Calculated properties

When the silver rhodium bromide Ag5RhBr12 in C2/m is calculated with r2SCAN+rVV10, the mean atomic volume is 26.3 Å3/atom.
We ran r²SCAN on ScMgAg4 in C2/m and found that its mean atomic volume is 18.2 Å3/atom.
When the lanthanum rhodium silicide LaRhSi2 in P21/m is calculated with r²SCAN, the mean atomic volume is 19.1 Å3/atom.
When intermetallic BaAgIn3 in I4mm is calculated with r²SCAN, the mean atomic volume is 28.3 Å3/atom.
We ran r²SCAN on NaV3O6(SO4)2 in R32 and found that its mean atomic volume is 12.3 Å3/atom.
We ran r²SCAN on intermetallic Mg3TaIr4 in P4/mmm and found that its mean atomic volume is 15.0 Å3/atom.
We ran r²SCAN on intermetallic La2RhPt4Ga3 in P-4m2 and found that its mean atomic volume is 19.2 Å3/atom.
When intermetallic Nb4Co5Bi5 in I-4 is calculated with r²SCAN, the mean atomic volume is 19.4 Å3/atom.
When intermetallic Rb3K3Bi2 in P3m1 is calculated with r2SCAN+rVV10, the mean atomic volume is 47.6 Å3/atom.
We ran r²SCAN on the copper gallium aluminum sulfide Cu2GaAlS4 in I-4 and found that its mean atomic volume is 18.5 Å3/atom.
When intermetallic BaPt2Zn2 in I4/mmm is calculated with r²SCAN, the mean atomic volume is 20.9 Å3/atom.
We ran r2SCAN+rVV10 on KLiRuBr6 in P312 and found that its mean atomic volume is 30.3 Å3/atom.
When the sodium yttrium tin bromide NaYSn2Br8 in P2/m is calculated with r2SCAN+rVV10, the mean atomic volume is 33.0 Å3/atom.
When Na4Ni5(PO4)2(P2O7)2 in P21/c is calculated with r2SCAN+U, the mean atomic volume is 11.4 Å3/atom.
We ran r2SCAN+rVV10 on the lanthanum silver antimonide La2AgSb in P4/mmm and found that its mean atomic volume is 28.8 Å3/atom.
When C30H20Cu4N2O16 in P-1 is calculated with r2SCAN+rVV10, the mean atomic volume is 10.2 Å3/atom.
When intermetallic Ti4WCo5 in P4/mmm is calculated with r²SCAN, the mean atomic volume is 13.4 Å3/atom.
We ran r2SCAN+rVV10 on the potassium manganese uranium telluride K2MnUTe4 in P2/m and found that its mean atomic volume is 33.7 Å3/atom.
We ran r²SCAN on intermetallic Au5GaSn in P4/mmm and found that its mean atomic volume is 19.1 Å3/atom.
We ran r²SCAN on intermetallic Mg3Zn2 in P42/mnm and found that its mean atomic volume is 18.7 Å3/atom.
We ran r²SCAN on the nickel indium germanide Ni3InGe2 in P6/mmm and found that its mean atomic volume is 14.7 Å3/atom.
When the potassium zirconium telluride K2ZrTe3 in P21/c is calculated with r2SCAN+rVV10, the mean atomic volume is 35.6 Å3/atom.
When intermetallic CaMg7 in Fm-3m is calculated with r²SCAN, the mean atomic volume is 25.1 Å3/atom.
When Sc4IrCu3 in P4/mmm is calculated with r²SCAN, the mean atomic volume is 16.9 Å3/atom.
When intermetallic Li15MgCd4 in P4/mmm is calculated with r²SCAN, the mean atomic volume is 18.9 Å3/atom.
We ran r²SCAN on CaPt2Sn2 in P21/m and found that its mean atomic volume is 22.5 Å3/atom.
We ran r2SCAN+U on Rb2BiPuO6 in Fm-3m and found that its mean atomic volume is 16.3 Å3/atom.
When Cs2AuTaS4 in Fddd is calculated with r2SCAN+rVV10, the mean atomic volume is 31.3 Å3/atom.
We ran r²SCAN on the rubidium lithium lanthanum oxide RbLiLa2O4 in Cmcm and found that its mean atomic volume is 17.3 Å3/atom.
When InGaTeO6 in P-31c is calculated with r²SCAN, the mean atomic volume is 11.4 Å3/atom.
We ran r2SCAN+rVV10 on KCaCu2Cl6 in P-1 and found that its mean atomic volume is 27.3 Å3/atom.
When the lanthanum nickel palladium oxide La2NiPdO6 in C2/m is calculated with r2SCAN+U, the mean atomic volume is 12.2 Å3/atom.